| compound | case | theory | remark | result |
|---|---|---|---|---|
| splitting of the Si–N linkage of Si(OSiH3)(NH2)2-NHSiH3 (a molecular model of silicon oxynitride) by a molecule of H3PO4 in aqueous media | 3 added explicit waters, c(etchant) = 1 mol/L, along the associative path | ωB97M-V/C-PCM//B3LYP-D4 | this method missed its lab check; probably overstates the barrier, as another protonated group would leave first; ωB97M-V's Si-N barriers are far below those from measured etch rates | Gibbs energy barrier at 25 °C (largest rise from the reactants or any minimum reached first) 54.9 kJ/mol; log10 of the Eyring rate per bond in s⁻¹ (25 °C, 1 mol/L of etchant) 3.2 |
| aqueous cleavage of the Si-N bond of Si(SiH3)(NH2)2-NHSiH3 (a cluster model of silicon-rich nitride) by water (helped by H3PO4) | +3 explicit H2O, 1 M etchant, associative route, 2nd alternative to the lowest route found | LC-ωPBE-D3(BJ)/SMD//B3LYP-D4 | this method missed its lab check; ωB97M-V's Si-N barriers are far below those from measured etch rates | Gibbs energy barrier at 25 °C (largest rise from the reactants or any minimum reached first) 63.8 kJ/mol |